Calculated properties

In₂Cu₂AuPdZr₂ (P-4m2, no. 115), on the lattice of Zr2PdNiCu2In2; r2SCAN; phonon-limited resistivity at 300 K: 17.5 μΩ cm
AuAlBa₂ (P3m1, no. 156), on the lattice of Ba2MgAu; PBEsol; phonon-limited resistivity at 300 K: 164.8 μΩ cm